DFT results

Within r2SCAN, CsAgF₃ (space group I4/mcm) is found to have a net magnetic moment of 0.00 μB/atom.
Within r2SCAN, NiInGe (space group F4̄3m) is found to have a volume of 17.4 Å³/atom.
Within PBEsol, MnNi4Al6 (space group Immm) is found to have a density of 5.40 g/cm³, an energy above competing phases of 65 meV/atom and a states at Fermi level of 0.33 per eV per atom.
Hf3Sn (space group Pm-3m) (start: HSE06) was studied in G₀W₀@HSE06 with spin-orbit coupling, where its margin of the class by G0W0 equals 0.31 eV.
the CoMn₄FeN₄ (010) surface (space group Cmmm) was studied in r2SCAN, where its surface energy equals 1.04 J/m2.
the gamma-In₂Se₃ (0001) surface was studied in r²SCAN+rVV10 (remark: perhaps lowered by a distortion), where its surface energy equals 0.37 J/m2.
Ba(BF4)F (space group P21) was studied in r2SCAN, where its electronic permittivity by r2SCAN equals 2.15.
Ga₂SnVO₆ (space group R3) was studied in r²SCAN+U, where its density equals 6.33 g/cm³, its energy above competing phases equals 115 meV/atom and its states at Fermi level equals 0.03 per eV per atom.
La₂SnBi (space group Cmcm) was studied in r2SCAN, where its density equals 7.21 g/cm³, its energy above competing phases equals 25 meV/atom and its states at Fermi level equals 0.53 per eV per atom.
Within r2SCAN, Ca7B2 (space group Pmc21) (remark: the magnetic order is undecided) is found to have a largest atomic moment of 0.10 μB, a magnetisation of 0.00 T and a size of the spin polarisation at Fermi level of 6 %.
NbPSe (space group Immm) was studied in r²SCAN+rVV10, where its formation energy equals -0.86 eV/atom.
NdTiTe₃ (space group Cmcm) was studied in HSE06+D3 (remark: 4f levels left out), where its computed least direct gap equals 0.60 eV.